At the DFT-PBEsol level, P42/nmc-phase ZrO2 whose cation sites are 3.12% Ba and whose O sites are 1.56% vacant, the vacancies compensating the dopant (-1% biaxial strain relative to the polar phase's (111) plane, lowest-energy orientation for this phase, one Zr31BaO63 SQS cell) (remark: the same calculation in r2SCAN+rVV10 missed its lab check; linear only in small fields) shows an ε_r^S (static, mean) of 59.6, a static ε_zz at fixed strain, z along the film normal and the fourfold axis at about 55° to z of 76.1, a lowest principal low-frequency permittivity at constant strain, electronic plus ionic of 22.9, an intermediate principal static dielectric constant at constant strain of 57.7 and a highest principal component of the static clamped-strain permittivity of 98.4.
At the DFT-PBEsol level, amorphous Ta60Si15N25 (a-Ta60Si15N25) (melt-and-quench method) (remark: a learned potential made the glass) shows a DOS at the Fermi level of 0.46 states/(eV atom).
At the RPBE level, a dangling bond of N3≡Ga• type near the Al0.25Ga0.75N(0001)/Al2O3 interface (0.9 Å into the Al0.25Ga0.75N from interface 1, the Ga face, (0001), of Al0.25Ga0.75N against Al2O3, total charge 0, reaction: Ga-H + HF → Ga-F + H2) (remark: one path at one site in one model; an end point may not be fully relaxed; the products have a lower arrangement; not checked against measurements) shows a final-state energy minus the summed energies of the separate neutral passivated site and gas-phase HF molecule of 0.66 eV.
At the transition-state theory on r²SCAN+rVV10 level, the reaction O-H* + Hf(NMe2)4 → O-Hf(NMe2)3* + HNMe2 (Hf(NMe2)4 = tetrakis(dimethylamido)hafnium) at a full inhibitor layer of CF3COOH (bound by CF3COOH + OH* → C2O2F3* + H2O; 3.4 per nm²) on a-SiO2 with an OH site density of 4.1 sites/nm² (1.45 nm² periodic slab, gas held at 10 Pa) (remark: not checked against measurements; from a constrained structure, not a true saddle; one patch of a glass that a learned potential made; the slab has a lower form; with estimated vibrations) shows a log₁₀ of the Arrhenius prefactor for the surface reaction starting from the adsorbed state, in s⁻¹, at 250 °C of 13.1 and a decadic logarithm of the rate coefficient in s⁻¹ for reaction out of the adsorbed state at 250 °C of 7.6.
According to r²SCAN+rVV10, a free-standing (101) film of 8 cation layers cut from polar orthorhombic (Pca21) Hf0.5Zr0.5O2 (polar axis c, Hf and Zr in alternate planes, in-plane lattice relaxed, with areas as cut, with 1 × (OH⁻ added on the positive face and H⁺ added on the negative face) per 37 Å² cell) (remark: not checked against measurements; sensitive to the arrangement of H) has a vacuum level difference between the polar faces (positive minus negative) of -0.05 eV.
At the r²SCAN+rVV10 level, TiCl4 adsorbed on bare WC(0001), ending in W (coverage 1.14 per nm², reacted: split into TiCl2 (on W) and 2 × Cl (on W), 2 Ti-Cl bonds opened) (remark: this method missed its lab check; other products may be lower) shows a reactive adsorption energy E_ads vs. gas-phase adsorbate (more negative = stronger binding) of -4.06 eV.
According to DFT-r2SCAN, polar orthorhombic Hf0.5Zr0.5O2 (space group Pca2_1) with 3.12% of the cations replaced by Al and 1.56% of the anions replaced by F (unstressed, one Zr16Hf15AlO63F SQS, +P to −P along the lowest unconstrained path located, 32 f.u. switched) (remark: not checked against measurements) has a polarization reversal barrier of 45.4 meV per formula unit.
According to optB88-vdW on rev-vdW-DF2 geometries, an ordered monolayer of the phosphonic acid C10H6F17O3P (R-PO(OH)2 → RPO3H* + ½ H2, R = 1H,1H,2H,2H-perfluorodecyl) on (110) face of bare tantalum (remark: this kind of calculation missed its lab check) has a most stable coverage by energy per molecule (among 2.61, 3.26 and 3.72) of 2.61 molecules/nm².
According to DFT-r2SCAN, an O atom (neighbours Ga at 1.84 Å (which has 4 O), Zn at 1.94 Å (3 O), In at 2.10 Å (6 O); 2.87 Å from the defect) at interstitial H (charge -1; as H on metal; nearest metals Zn at 1.6 Å, Zn at 1.7 Å, In at 2.6 Å, Ga at 2.9 Å and Zn at 3.2 Å) in amorphous oxide with a metal composition of In:Ga:Zn = 2:1:1 (remark: such values missed their lab check; a learned potential made the glass; usually not the lowest form at this charge; includes a lasting rearrangement of the glass; the sign means little, as η is near 1) has an electric quadrupole coupling constant C_Q of the O-17 nucleus of 4.26 MHz and an EFG asymmetry parameter η of 0.94.
According to r²SCAN+rVV10, a 4-layer stack of H-MoTe2 in AbA BcB AbA BcB stacking (anions in capital letters, lowest plane first, gate-doped equally from both sides, carrier distribution at 300 K, atoms not allowed to move, steps give the vacuum over the slab relative to that under it, both extrapolated to the plane equidistant from the topmost and bottommost atoms) (remark: this method missed its lab check) has a potential step at a hole density of 3×10¹³ cm⁻² of -12.2 mV, a potential step at a hole density of 1×10¹³ cm⁻² of -32.7 mV, a potential step at a hole density of 0.3×10¹³ cm⁻² of -48.2 mV, an electrostatic potential step without doping of -51.6 mV, a potential step ΔV at 0.3×10¹³ cm⁻² electron doping of -49.9 mV and a potential step ΔV at 1×10¹³ cm⁻² electron doping of -39.8 mV.
According to r²SCAN-D4//ωB97X-D3(BJ), the gas-phase dissociative ionization e⁻ + MoCl4(OiPr) → MoCl4 + OiPr⁺ (rearranged) + 2 e⁻ (remark: not checked against measurements) has a thermodynamic energy threshold E_thr at 0 K of 8.15 eV.
At the DFT-r2SCAN level, nitrogen substituting for oxygen in amorphous indium gallium zinc oxide (In:Ga:Zn = 2:3:1) (charge 0, bonds r(Ga–N) = 1.89 Å and 1.92 Å, r(In–N) = 2.09 Å) (remark: a learned potential made the glass) shows a Bader charge of that N of -1.14 e.